Compound	Space group	Method	Result
Cd2(OH)F3·H2O	P1	r2SCAN+rVV10	density 4.83 g/cm³; cohesive energy 3.50 eV/atom
AgCdGaTe3	Cm	r2SCAN+rVV10	bulk modulus 46 GPa
Ge4Se7F2	C2221	r2SCAN+rVV10	density 4.55 g/cm³; energy above competing phases 16 meV/atom; cohesive energy 3.56 eV/atom
alpha-quartz BeF2(20-21) surface	-	r2SCAN+rVV10	surface energy 0.93 J/m2